{"formula": "Hf3Nb5N8", "sg": "Pmm2, #25", "case": "neutral Nb vacancy (site 3 of 4), 32-site supercell", "xc": "PBEsol", "density of states within about 0.4 eV of the Fermi level [states/eV per atom]": 0.295}
{"formula": "ordered Zr0.5Ti0.5S1.5Se0.5", "sg": "P3m1, #156", "case": "Bi replacing Se, 1 in every 4 substituted", "xc": "LDA", "density of states within about 0.4 eV of the Fermi level [states/eV per atom]": 0.435}
{"formula": "TaSi3C4", "sg": "P3m1, #156", "case": "neutral C self-interstitial, 32-site supercell", "xc": "TPSS", "density of states within about 0.4 eV of the Fermi level [states/eV per atom]": 0.195}
{"formula": "Mo2Au", "sg": "P-3m1", "xc": "PBE", "density of states within about 0.4 eV of the Fermi level [states/eV per atom]": 1.091, "Drude plasma energy (mean over directions) [eV]": 4.522, "Drude plasma energy (in the basal plane) [eV]": 3.853, "Drude plasma energy (along c) [eV]": 5.626, "resistivity times mean free path, ρλ (mean over directions) [10⁻¹⁶ Ω m²]": 8.714, "resistivity times mean free path, ρλ (in the basal plane) [10⁻¹⁶ Ω m²]": 11.38}
{"formula": "TiTaCN", "sg": "R3m, #160", "xc": "PBE", "density of states within about 0.4 eV of the Fermi level [states/eV per atom]": 0.338}
{"formula": "Pt5SSe7Te2", "sg": "Cm", "xc": "optB88-vdW", "density of states within about 0.4 eV of the Fermi level [states/eV per atom]": 0.277}
{"formula": "Ti3Ta3Al2C4", "sg": "P-3m1, #164", "xc": "RPBE", "density of states within about 0.4 eV of the Fermi level [states/eV per atom]": 0.309}
{"formula": "CaC2-type LaC2", "xc": "r²SCAN+rVV10", "density of states within about 0.4 eV of the Fermi level [states/eV per atom]": 0.321}
{"formula": "ordered Si0.5Ge0.25Sn0.25", "sg": "R3m, #160", "case": "Sb replacing Sn, 1 in every 7 substituted", "xc": "LAK", "remark": "doubtful", "density of states within about 0.4 eV of the Fermi level [states/eV per atom]": 0.163}
{"formula": "ZrMoS3Te", "sg": "P3m1, #156", "case": "I replacing S (site 3 of 6), x_I = 16.7%", "xc": "LDA", "remark": "doubtful", "density of states within about 0.4 eV of the Fermi level [states/eV per atom]": 0.408}
{"formula": "Mg6AlSn", "sg": "P-6m2, #187", "xc": "LDA", "density of states within about 0.4 eV of the Fermi level [states/eV per atom]": 0.437}
{"formula": "Pd3P", "sg": "Pnma, #62", "xc": "r²SCAN+D3(BJ)-ATM", "density of states within about 0.4 eV of the Fermi level [states/eV per atom]": 0.347}
{"formula": "Bi2RuFeO6", "sg": "R3, #146", "xc": "PBE", "remark": "not the ground state", "density of states within about 0.4 eV of the Fermi level [states/eV per atom]": 0.700, "spin polarisation near the Fermi level [%]": 1.01, "largest spin moment on one atom [μB]": 3.454}
{"formula": "Pd5InP", "sg": "P4/mmm, #123", "case": "As replacing P, x_As = 25%", "xc": "MS2", "density of states within about 0.4 eV of the Fermi level [states/eV per atom]": 0.205}
{"formula": "MoV3O8", "sg": "Cm", "xc": "PBE", "density of states within about 0.4 eV of the Fermi level [states/eV per atom]": 0.420, "spin polarisation near the Fermi level [%]": 67.97, "largest spin moment on one atom [μB]": 1.156}
{"formula": "C49 TiSi2", "sg": "Cmcm, #63", "case": "W replacing Ti, x_W = 10%", "xc": "PBE", "density of states within about 0.4 eV of the Fermi level [states/eV per atom]": 0.329}
{"formula": "ordered Hf0.5Ti0.5C", "sg": "P4/mmm, #123", "xc": "WC", "density of states within about 0.4 eV of the Fermi level [states/eV per atom]": 0.156}
{"formula": "CaAl2Si2", "sg": "P-3m1, #164", "case": "neutral Si vacancy, biaxially strained by +1% in the (0001) plane, cell of 30 atoms", "xc": "PBEsol", "density of states within about 0.4 eV of the Fermi level [states/eV per atom]": 0.223}
{"formula": "NbWSSe3", "sg": "P3m1, #156", "case": "neutral Nb vacancy, 24-site supercell", "xc": "PBE+D3(BJ)", "density of states within about 0.4 eV of the Fermi level [states/eV per atom]": 0.315}
{"formula": "TaVN2", "sg": "P321, #150", "xc": "vdW-DF-cx", "density of states within about 0.4 eV of the Fermi level [states/eV per atom]": 0.234}
{"formula": "MnCoP", "sg": "Pnma, #62", "xc": "PW91", "density of states within about 0.4 eV of the Fermi level [states/eV per atom]": 0.587, "spin polarisation near the Fermi level [%]": -14.14, "largest spin moment on one atom [μB]": 2.497}
{"formula": "Ni6PSn2", "sg": "P-62m, #189", "xc": "LDA", "density of states within about 0.4 eV of the Fermi level [states/eV per atom]": 0.278}
{"formula": "WRuN", "sg": "P4/nmm, #129", "case": "neutral W vacancy, 24-site supercell", "xc": "r2SCAN", "density of states within about 0.4 eV of the Fermi level [states/eV per atom]": 0.492}
{"formula": "Cu3Au-type HfRh3", "case": "neutral Hf vacancy, 32-site supercell", "xc": "TPSS", "density of states within about 0.4 eV of the Fermi level [states/eV per atom]": 1.006}
{"formula": "NbW3S7Se", "sg": "P3m1, #156", "case": "neutral S vacancy (site 7 of 7), 36-site supercell", "xc": "optB88-vdW", "remark": "doubtful: the average over energy may be far from the value at the Fermi level itself, and can even change the other way", "density of states within about 0.4 eV of the Fermi level [states/eV per atom]": 0.197}
{"formula": "CoAl3", "sg": "P4/mmm, #123", "case": "neutral Al vacancy (13-fold site), 32-site supercell", "xc": "LDA", "density of states within about 0.4 eV of the Fermi level [states/eV per atom]": 0.477}
{"formula": "NiCuSi", "sg": "F-43m, #216", "case": "neutral Cu on the Ni site, 24-site supercell", "xc": "PBEsol", "density of states within about 0.4 eV of the Fermi level [states/eV per atom]": 0.439}
{"formula": "PtAu", "sg": "P4/mmm", "xc": "r2SCAN", "remark": "doubtful", "density of states within about 0.4 eV of the Fermi level [states/eV per atom]": 0.738}
{"formula": "CsO2", "sg": "I4/mmm, #139", "case": "-2% biaxial strain in the (001) plane", "xc": "r²SCAN+SOC", "density of states within about 0.4 eV of the Fermi level [states/eV per atom]": 1.440}
{"formula": "Ge4SnC3", "sg": "P3m1, #156", "case": "neutral Sn vacancy, 32-site supercell", "xc": "GFN1-xTB (tight binding)", "density of states within about 0.4 eV of the Fermi level [states/eV per atom]": 0.212}
{"formula": "L21 LaCu2In", "case": "Pd replacing Cu, 1 in every 16 substituted", "xc": "PBEsol", "density of states within about 0.4 eV of the Fermi level [states/eV per atom]": 0.462}
{"formula": "SnSi3CGe3", "sg": "Pm, #6", "case": "As replacing Ge (next to 2 Si and 2 Sn), x_As = 16.7%", "xc": "LDA", "density of states within about 0.4 eV of the Fermi level [states/eV per atom]": 0.162}